Calculated properties

Crystal, Case, Method, Remark, "Saddle-point energy relative to the initial site, ZPE not included [eV]"
fluorine outdiffusion at the ruthenium (0001) surface, "the most weakly bound atom of an adsorbed layer of 5.2 F atoms/nm² (3 per cell), with the others left on the surface, from its most stable site 2.15 to 4.3 Å deep to that on the surface", BEEF-vdW on rescaled rev-vdW-DF2 geometries, "not checked against measurements; metastable, as a structure with a displaced host atom lies lower; the saddle leads to a state with a displaced host atom; the saddle leads to a state with another adatom moved; not the effective barrier, as the route passes a lower minimum that would trap the atom", 1.37